PBE0-D3(BJ) run on the gas-phase reaction SiH3(iPr) → SiH3 + iPr finished: Si-C distance to the leaving ligand in the reactant = 1.883 Å, total Wiberg-Mayer bond order to the leaving ligand = 0.91, relaxed force constant of the bond that breaks = 271 N/m, Bader charge on the leaving ligand in the reactant = -0.67 e, electronic dissociation energy to unrelaxed fragments = 375 kJ/mol
r2SCAN+rVV10 run on Gd-doped wurtzite Al0.75Sc0.25N with Gd on 2.08% of cation sites, fully relaxed, single Al35Sc12GdN48 SQS, single domain finished: clamped-ion piezoelectric constant e33 = -0.51 C/m², internal-strain part of the piezoelectric constant e33 = 2.72 C/m², clamped-ion elastic constant C33 = 383 GPa
r2SCAN-D4/SMD//B3LYP-D4 run on Si–O bond cleavage in Si(OH)3-OSiH3 (a cluster model of SiO2) by HF in aqueous solution, microsolvated by 3 extra waters, 1 mol/L etchant, associative route (remark: this method missed its lab check; in ωB97M-V/SMD it lies below a neighboring minimum, so is no barrier from that side) finished: Gibbs energy of the second transition state relative to the separated reactants (H transfer, 25 °C) = 32.3 kJ/mol, Gibbs energy of the third transition state relative to the separated reactants (Si-O breaks, 25 °C) = 38.4 kJ/mol
DD-r2SCAN run on beta-silicon nitride, V(N)–O(N) pair, energetically preferred configuration in each charge state (remark: its two charges lie on unlike sites or axes; not checked against measurements) finished: transition level above valence band (0/-1) = 4.67 eV, pressure coefficient of the transition level's height above the valence band (0/-1) = 5 meV/GPa, pressure coefficient of the transition level's depth below the conduction band (0/-1) = 9 meV/GPa
CCSD(T)-corrected RPA+rSE//r2SCAN+rVV10 run on AlMe2Cl adsorbed on Si(100)-(2×1), with one H on each dimer atom, coverage 0.85 per nm², intact (remark: not checked against measurements; counts from the monomer, though the vapour can be largely dimers) finished: adsorption energy (negative if bound) = -0.58 eV
r2SCAN-D4//ωB97X-D3(BJ) run on BI⁻ + I dissociation channel of electron attachment to an isolated BI2 molecule (remark: not checked against measurements) finished: thermochemical threshold energy at 0 K = 1.75 eV
rev-vdW-DF2//r2SCAN+rVV10 run on otherwise clean Si(001)-(2×1) with the first atom dimerised to one As atom, reaction H* + H* → H2(g) (recombinative desorption) at neighbouring atoms of two dimers in one row (Si-H and Si-H), surface cell area 2.36 nm² (remark: r2SCAN+rVV10 missed its lab check on barriers; a bare dimer is flat rather than buckled in some state) finished: activation barrier = 2.00 eV, reverse barrier (from the adsorbed products) = 0.01 eV
rev-vdW-DF2 run on SiH3SiH2SiH2* dissociation to SiH3SiH2* and SiH2* on the silicon-terminated (021) surface of C49-phase TiSi2 (a < c < b setting) (remark: not checked against measurements) finished: reaction energy (each species adsorbed separately) = -0.45 eV
optB88-vdW//r2SCAN+rVV10 run on amorphous TiO2 with 4.1 OH/nm², reaction HfCp2Cl2 → Hf(C5H5)2Cl* + Cl* (HfCp2Cl2 = dichlorobis(cyclopentadienyl)hafnium), 1.46 nm² surface unit cell (remark: not checked against measurements; one patch of a glass that a learned potential made) finished: reaction energy (from the separated reactants to the adsorbed products, with the surface annealed) = -1.56 eV
r2SCAN+rVV10//rev-vdW-DF2 run on adlayer of CoCp on Si-terminated CoSi2(111), 1.49 nm² surface supercell (remark: not checked against measurements; may be too high, as it was run without spin) finished: mean formation energy per adsorbate (0.7 per nm², against Co(s), CH4(g) and H2(g)) = 4.66 eV, mean formation energy per adsorbate (1.3 per nm², against Co(s), CH4(g) and H2(g)) = 4.74 eV, mean formation energy per adsorbate (2.0 per nm², against Co(s), CH4(g) and H2(g)) = 4.83 eV, mean formation energy per adsorbate (2.7 per nm², against Co(s), CH4(g) and H2(g)) = 4.96 eV, mean formation energy per adsorbate (3.4 per nm², against Co(s), CH4(g) and H2(g)) = 5.69 eV, mean formation energy per adsorbate (4.0 per nm², against Co(s), CH4(g) and H2(g)) = 6.09 eV
HSE06 on r2SCAN geometries run on amorphous Ga-Zn oxide (Ga:Zn = 1:2), O atom (neighbours Zn at 1.95 Å (which has 4 O), Zn at 1.96 Å (4 O), Zn at 1.97 Å (5 O), Zn at 2.08 Å (5 O); 2.37 Å from the defect) at interstitial H (charge 0; as H on metal; nearest metals Zn at 1.9 Å, Zn at 1.9 Å, Zn at 2.8 Å, Ga at 2.9 Å and Ga at 3.4 Å) (remark: a learned potential made the glass; the structure isn't a minimum in HSE06; this form is never the stable one in HSE06) finished: net s spin on the atom (in its PAW sphere) = 0.007 electrons, net p spin on the atom (in its PAW sphere) = 0.163 electrons
r2SCAN+rVV10 run on lone copper adatom at a B step on Cu(111) whose edge has magnesium in every second site (remark: this method missed its lab check on metal adatoms; the added element's arrangement is assumed; one such structure, met by chance) finished: adsorption energy from the free atom, once it has entered or rearranged the surface = -4.142 eV
rev-vdW-DF2//r2SCAN+rVV10 run on monolayer MoS2, with one top S in 16 missing, etch step CHF3(g) → CHF2 (on 1 S) + F (on 2 Mo) (CHF3 breaking its C-F bond), surface unit cell of 1.40 nm² (remark: not checked against measurements; its electronic state is in doubt) finished: activation barrier (from the adsorbed state) = 1.47 eV, transition-state energy (relative to the separated reactants) = 1.28 eV, reverse barrier (from an intermediate) = 0.23 eV, overall barrier (largest rise from any state to a later one) = 1.47 eV
DFT-r2SCAN run on InP (indium phosphide), Cu(In) center, energetically preferred configuration in each charge state finished: lowest principal value of the elastic dipole (positive if it expands the crystal) (charge -1, Fermi level at the valence band top) = -10.5 eV, middle principal value of the elastic dipole (positive if it expands the crystal) (charge -1, Fermi level at the valence band top) = -6.6 eV, highest principal value of the elastic dipole (positive if it expands the crystal) (charge -1, Fermi level at the valence band top) = -6.6 eV
ωB97M-V//ωB97X-D3(BJ) run on gas-phase dissociation BCl2(OSiH3)⁺ → BCl2 + SiH3O⁺ (rearranged) (remark: not checked against measurements) finished: dissociation energy at 0 K = 1.91 eV
DFT-PBEsol run on Co (cobalt) [P63/mmc, No. 194], decohesion at a (0001) layer of iron atoms substituting for cobalt, 4.78 Fe atoms/nm² (1 per 4 primitive surface cells), charge-neutral supercell, cleaved between atomic layers 1.98 Å apart finished: largest atomic magnetic moment (at a rigid opening of 2.2 Å) = 2.67 μB, largest atomic magnetic moment (rigidly separated, far apart) = 2.66 μB
PBE0-D3(BJ)//ωB97X-D3(BJ) run on gas-phase dissociative ionization e⁻ + SbMe2(iPr) → SbMe2⁺ + iPr + 2 e⁻ (remark: not checked against measurements) finished: thermochemical threshold energy at 0 K = 9.66 eV
optB88-vdW//rev-vdW-DF2 run on surface reaction CH2C(C)CH2O* + O* ⟶ CH2C(C)CHO* + OH* on the Ru(10-15) slab (remark: not checked against measurements) finished: reaction energy (each species adsorbed separately) = 0.15 eV
r2SCAN+rVV10 run on t-HfO2 (101) slab in vacuum (P42/nmc, 6 cation layers), indexed on a 3.6 × 3.6 × 5.2 Å cell, bare, doped with 1 Zr for Hf per 45 Å² cell, dopants in the outermost cation layer (remark: not checked against measurements; the doped film is only metastable) finished: mean effective coordination number of Zr = 6.0, mean bond length of Zr = 2.164 Å, mean Bader charge of Zr = 2.68 e, mean change in the bond vectors far from the dopants = 0.00 Å
HSE06 + Boltzmann transport with a constant mean free path run on W3NiB3 [Cmcm, No. 63], r²SCAN geometry, a < b < c setting (remark: the same calculation in r2SCAN missed its lab check) finished: ordinary weak-field Hall coefficient at 295 K (negative if electron-like) (field along a) = -4.03 ×10⁻¹⁰ m³/C, ordinary weak-field Hall coefficient at 295 K (negative if electron-like) (field along b) = -1.20 ×10⁻¹⁰ m³/C, ordinary weak-field Hall coefficient at 295 K (negative if electron-like) (field along c) = -2.16 ×10⁻¹⁰ m³/C, ordinary weak-field Hall coefficient at 295 K (negative if electron-like) (averaged over directions) = -2.46 ×10⁻¹⁰ m³/C
r2SCAN+rVV10 run on substrate-free (010) film of beta-Ga2O3 (C2/m) made up of 9 cationic layers, clean slab, indexed to a 12.2 × 3.0 × 5.8 Å bulk cell (remark: not checked against measurements) finished: surface energy (mean of both faces) = 1.87 J/m², energy relative to the bulk β (C2/m) phase = 449.2 meV per cation, magnitude of the difference between its faces' vacuum levels = 0.00 eV
BEEF-vdW on rev-vdW-DF2 geometries run on (101) face of α-cristobalite (SiO2) bearing 4.9 single silanol groups per square nanometre, ordered monolayer of the silanetriol C11H27NO3Si (O-H* + R-Si(OH)3 → O-Si(OH)2R* + H2O, R = 11-aminoundecyl), Γ = 2.45 molecules nm⁻², 1/cell (remark: not checked against measurements; the silanes aren't cross-linked) finished: reaction energy per molecule (from the uncoated surface and the gas, negative if favourable) = -1.47 eV
rev-vdW-DF2 run on reaction Ir(cod)Cp(g) + 13 HCOOH(g) → Ir(s) + 26 CO(g) + 43/2 H2(g), cod: 1,5-cyclooctadiene (remark: this method missed its lab check, putting depositions too far uphill) finished: electronic reaction energy = 31.63 eV, reaction free energy with each gas at 1 bar (200 °C) = 3.59 eV, reaction free energy with each gas at 1 bar (300 °C) = -1.09 eV, reaction free energy with each gas at 1 bar (400 °C) = -5.80 eV
r2SCAN ΔSCF on HSE06 geometries run on Al2O3 on arsenic-terminated (001) In0.5Ga0.5As, O atom (bonded to 4 Al at 1.81 to 2.01 Å; 5.8 Å into the amorphous Al2O3 from the interface) in a stack (remark: atoms' shifts narrowly missed their lab check; one small model of the interface; the alloy is an ordered stand-in) finished: core-level O 1s binding-energy shift (relative to the mean line inside the amorphous Al2O3) = 0.62 eV
HISS run on oxygen vacancy near the a-HfO2/a-In3GaZn2O8 interface, 5.1 Å into the amorphous HfO2 from interface 1, total charge +2, reaction: H in the O vacancy + H on a nearby anion → the vacancy + H2 (remark: one path at one site in one model; not checked against measurements) finished: reverse barrier = 0.61 eV
r2SCAN+rVV10//rev-vdW-DF2 run on reaction WF6(g) + 3/2 SiH3CH3(g) → W(s) + 3/2 SiF4(g) + 9/4 H2(g) + 3/2 CH3(g) (remark: this method missed its lab check, putting depositions too far uphill) finished: electronic reaction energy = -2.24 eV, reaction free energy with each gas at 1 bar (200 °C) = -4.04 eV, reaction free energy with each gas at 1 bar (300 °C) = -4.37 eV, reaction free energy with each gas at 1 bar (400 °C) = -4.70 eV
optB88-vdW//rev-vdW-DF2 run on CH3CH(CH3)NCH2* → CH3CH(CH3)NCH* + H* on Ni(111) (remark: not checked against measurements) finished: reaction energy (each species adsorbed separately) = -0.40 eV
HSE06 on r2SCAN geometries run on amorphous gallium zinc oxide with an atomic Ga:Zn ratio of 1:1, O atom (bonded to 3 Zn; 2.51 Å from the defect) at an O vacancy holding one H (charge -1; as H on metal; the missing O was bonded to 1 Ga and 3 Zn; nearest metals Ga at 1.5 Å, Zn at 1.7 Å, Zn at 1.8 Å, Zn at 2.0 Å and Ga at 3.3 Å) (remark: such values missed their lab check; a learned potential made the glass; metals trap two of the electrons, and in HSE06 such forms are almost never as stable as charge +1) finished: quadrupole coupling C_Q of ¹⁷O = 4.24 MHz
RPBE run on Ni at the Σ5 symmetric tilt grain boundary on the (210) plane with [001] tilt axis in fcc Rh, solute concentration at the boundary of 1 atom/0.81 nm² (remark: the same calculation in r2SCAN missed its lab check) finished: segregation energy from a substitutional site in bulk Rh (negative if bound) (most stable site) = -0.19 eV
r2SCAN+rVV10 run on amorphous HfO2 with 6.7 OH/nm², reaction O-H* + HfCp2Me2 → O-Hf(C5H5)Me2* + CpH (HfCp2Me2 = bis(cyclopentadienyl)dimethylhafnium) at a full inhibitor layer of butanethiol (bound by BuSH + OH* → C4H9S* + H2O; 3.3 per nm²), 1.19 nm² surface unit cell (remark: a surface atom is drawn up, over an unknown barrier; an unconfirmed saddle; one patch of a glass that a learned potential made) finished: reacting H-C distance at the transition state = 1.36 Å, reacting Hf-O distance at the transition state = 2.04 Å, reacting O-H distance at the transition state = 1.30 Å, reacting Hf-C distance at the transition state (shortest of 5) = 2.92 Å, reacting Hf-C distance at the transition state (longest of 5) = 3.71 Å
DFT-HSE06 run on a-La2O3/a-HfO2 stack, O atom (bonded to 4 La at 2.33 to 2.57 Å; 5.7 Å into the amorphous La2O3 from the interface) in a stack (remark: one small model of the interface) finished: intrinsic-atomic-orbital (IAO) charge of O (ground state) = -0.70 e
ωB97M-V//ωB97X-D3(BJ) run on gaseous InMe2(NMe2), name: (dimethylamido)dimethylindium finished: N 2p share of the orbital emptied by vertical ionization = 72 %, H 1s share of the orbital emptied by vertical ionization = 18 %, In 5p share of the orbital emptied by vertical ionization = 5 %, root-mean-square radius of the orbital emptied by vertical ionization = 1.5 Å